{"compound": "ethylbenzene/Ru(101̄5) adlayer system", "system": "1.69 nm² cell, PhEt: ethylbenzene", "method": "optB88-vdW//rev-vdW-DF2", "remark": "not checked against measurements; at best metastable in rev-vdW-DF2; a forced packing, past saturation", "coverage-averaged adsorption energy at 3.0/nm², per adsorbate, negative when stable [eV]": -1.49}
{"compound": "AlF/Mo(110)", "system": "1.12 nm² of surface per periodic cell", "method": "RPBE//rev-vdW-DF2", "remark": "not checked against measurements", "coverage-averaged adsorption energy at 0.9/nm², per adsorbate, negative when stable [eV]": -2.29, "coverage-averaged adsorption energy at 7.1/nm², per adsorbate, negative when stable [eV]": -2.56, "coverage-averaged adsorption energy at 10.7/nm², per adsorbate, negative when stable [eV]": -2.55, "coverage-averaged adsorption energy at 14.3/nm², per adsorbate, negative when stable [eV]": -2.27}